Computed values

(101̄0)-oriented AlN functionalized with a single NH₂ at every surface Al site and a single H at every surface N site, reaction N-AlH2(NMe3)* + NH3 → N-AlH(NH2)(NMe3)* + H2 (co-reactant's ligand exchange; following N-H* + AlH3(NMe3) → N-AlH2(NMe3)* + H2; the grafted Al is bonded to one N and two NH2 of the surface), simulation cell of area 0.93 nm² by HSE06-D3(BJ)//r2SCAN+rVV10 (remark: not checked against measurements) => initial-state adsorption energy ΔE_ads (negative if energetically favourable) -0.47 eV, pre-desorption reaction energy E_rxn (vs. separated reactants) -0.71 eV
clean Ge(111)-2×2 with adatoms, reaction H2O(g) → OH* + H* (dissociative adsorption; OH goes to the Ge adatom and H to the Ge rest atom) at an adatom and the nearest rest atom (bare Ge and bare Ge), 1.66 nm² cell by HSE06-D3(BJ)//r2SCAN+rVV10 (remark: not checked against measurements) => binding energy before reaction (negative if bound) -0.29 eV, energy of the product relative to the separated reactants -0.75 eV
NH₂/NH-terminated β-Si₃N₄(0001) (6.0 and 6.0 nm⁻², respectively), reaction N-H* + SiH3(NsBu2) → N-SiH3* + HNsBu2 (first ligand exchange; NsBu2 = di-sec-butylamido), simulation cell of area 1.50 nm² by RPBE//r2SCAN+rVV10 (remark: not checked against measurements) => initial-state adsorption energy ΔE_ads (negative if energetically favourable) 0.67 eV, ΔE from infinitely separated reactants to infinitely separated products -0.38 eV, pre-desorption reaction energy E_rxn (vs. separated reactants) 0.34 eV, desorption energy of the gaseous byproduct -0.72 eV
(2×1)-reconstructed Si(100) surface with each dimer atom capped by a single H, etch step (*Si)2(*SiH)SiH + HCl(g) → (*Si)2SiHCl + *SiH2 (HCl breaking the Si-Si dimer bond; doped with P; P in place of a subsurface Si, two bonds from the site), in-plane cell area of 1.18 nm² by rev-vdW-DF2//r2SCAN+rVV10 (remark: not checked against measurements; a state is metallic, and so sensitive to the k-mesh) => binding energy of the reactant to the surface (negative if bound) -0.20 eV